Computed values

orthorhombic LaY₃B₂₄ (Pmmm, No. 47) by r²SCAN -> average volume of lanthanum atoms by Bader partitioning 19.3 Å^3, average volume of yttrium atoms by Bader partitioning 15.2 Å^3, average volume of boron atoms by Bader partitioning 8.8 Å^3
rhombohedral TlYIn₂Br₆ (R3, No. 146) by r2SCAN+rVV10 -> bulk modulus 12 GPa
orthorhombic Sn₃Te₂S (Immm, No. 71) by r2SCAN+rVV10 -> stiffness coefficient c11 93.2 GPa, stiffness coefficient c12 7.3 GPa, stiffness coefficient c13 54.6 GPa, stiffness coefficient c22 132 GPa, stiffness coefficient c23 4.4 GPa, stiffness coefficient c33 91.1 GPa
Mg2MnO3 (Immm) by r2SCAN+U -> shear modulus G 105 GPa, Young's modulus 260 GPa, Poisson ratio (ν) 0.24, mass per unit volume 4.24 g/cc, bulk modulus 164 GPa, A^U 0.19
Ca2In5Bi (Pbam) by r²SCAN -> volume-specific absorption cross-section σ_abs/V of a small sphere in H₂O (400–700 nm) 12 μm²/μm³, volume-specific absorption cross-section σ_abs/V of a small sphere in H₂O (700–1350 nm) 2.2 μm²/μm³
tetragonal Y₂Pd₅Ga (I4mm, No. 107) by r²SCAN -> intraband plasma frequency 3.32 eV, square root of the mean-square Fermi velocity 5.17 ×10⁵ m/s, interconnect figure of merit ρλ 24.6 ×10⁻¹⁶ Ω m², lowest Drude plasma frequency 2.97 eV, Drude plasma energy (maximum over directions) 3.48 eV, product of resistivity and electron mean free path along the most favourable axis 22.4 ×10⁻¹⁶ Ω m²
cubic WNi₄Ir (F4̄3m, No. 216) by r²SCAN -> electric field gradient (EFG) V_zz at tungsten nuclei 0.00 ×10²¹ V/m², electric field gradient (EFG) V_zz at nickel nuclei -0.81 ×10²¹ V/m², asymmetry parameter η of the Ni EFG tensor 0.00, magnitude of e²qQ/h at the Ni site 3.19 MHz, max. NQR freq. (Ni) 1.60 MHz, electric field gradient (EFG) V_zz at iridium nuclei 0.00 ×10²¹ V/m²
rhombohedral ZnGaAsS (R3m, No. 160) by r²SCAN -> ab-plane effective electron mass 0.14 m_e, electron effective mass along c 0.14 m_e
tetragonal Pt₁₂Zn₃Ga (P4/mmm, No. 123) by r²SCAN -> electric field gradient (EFG) V_zz at gallium nuclei -0.25 ×10²¹ V/m², asymmetry parameter η of the Ga EFG tensor 0.00, magnitude of e²qQ/h at the Ga site 1.02 MHz, max. NQR freq. (Ga) 0.508 MHz
FrFeS2 (C2/c) by r2SCAN+rVV10 shifted to the HSE06 gap -> direct absorption onset at α = 1 μm⁻¹ 2.83 eV, calculated absorption onset relative to the band gap 0.25 eV, direct absorption onset at α = 10 μm⁻¹ 3.08 eV, direct absorption coefficient at 589 nm 0.00 per μm, limiting efficiency of a 0.5-micrometre-thick solar cell based on the direct absorption spectrum 5.8 %
monoclinic FrY₅S₈ (C2/m, No. 12) by r2SCAN+rVV10 -> electron effective mass along the b axis 0.31 m_e, conduction-band effective mass at 30° from [101] 1.5 m_e, conduction-band effective mass at 10° from [101̄] 2.6 m_e
monoclinic SrAlSiN₃ (P2₁, No. 4) by r²SCAN -> electric field gradient (EFG) V_zz at strontium nuclei -3.68 ×10²¹ V/m², asymmetry parameter η of the Sr EFG tensor 0.44, magnitude of e²qQ/h at the Sr site 27.2 MHz, max. NQR freq. (Sr) 4.45 MHz, electric field gradient (EFG) V_zz at aluminum nuclei 1.28 ×10²¹ V/m², asymmetry parameter η of the Al EFG tensor 0.65
tetragonal SrGeN₂ (I4̄2d, No. 122) by r²SCAN -> formation energy per atom -0.71 eV atom⁻¹
orthorhombic V₃AlC (Cmcm, No. 63) by r²SCAN -> ⟨q_Bader⟩(V) 0.81 e, ⟨q_Bader⟩(Al) -0.52 e, ⟨q_Bader⟩(C) -1.91 e
Ni2Rh2Zn3 (C2/m) by r²SCAN -> width of the hyperbolic frequency range 0.00 eV, average imaginary part of the interband relative permittivity (800–2500 nm) 49
NaLiHgTe2 (C2/m) by r2SCAN+rVV10 -> d_NN(Li–Te) 2.79 Å, d_NN(Hg–Te) 2.83 Å, d_NN(Na–Te) 3.20 Å
monoclinic C₁₀H₆N₂O₄ (C2/c, No. 15) by r2SCAN + spin-orbit coupling -> SOC-induced valence-band spin splitting 0.00 meV, coefficient α of the SOC-induced valence-band spin splitting 0.00 eV Å, conduction-band spin splitting Δ_c 0.00 meV, conduction-band spin-splitting coefficient α 0.00 eV Å
orthorhombic copper metagermanate (Pmma, No. 51) by r2SCAN+U+rVV10 -> T_N 14 K, mean-field ordering temperature 46 K, paramagnetic Curie temperature θ_p -68 K, spin wave (SW) bandwidth W_SW 22 meV, highest magnon speed 6.9 km s⁻¹
tetragonal ScNiPt₄Ga₂ (P4/mmm, No. 123) by r²SCAN -> net magnetization 0.05 Bohr magnetons per atom
TaTcS4 (Pm) by r2SCAN+rVV10 -> electron effective mass m* 3.30 m_e
PbY2NpO8 (Cmmm) by r²SCAN -> conduction-band density-of-states effective mass 1.5 m_e, CB effective density of states at 300 K 4.5e+19 cm⁻³, E(next same-spin CB) − E(lowest CB) 0.39 eV, hole DOS effective mass 24 m_e, N_V (300 K) 2.9e+21 cm⁻³, spacing between the uppermost valence band and the next one of like spin 0.55 eV
monoclinic La₂MnRhO₆ (C2/m, No. 12) by r2SCAN+U -> stiffness coefficient c46 -23.0 GPa
SrLa2Mg3 (P4/mmm) by r²SCAN -> ⟨q_Bader⟩(Sr) 1.14 e, ⟨q_Bader⟩(La) 0.65 e, ⟨q_Bader⟩(Mg) -0.81 e
orthorhombic Ag₂Au₄Zn (Cmmm, No. 65) by r²SCAN -> density of states at the Fermi energy including spin-orbit interaction 0.27 per eV per atom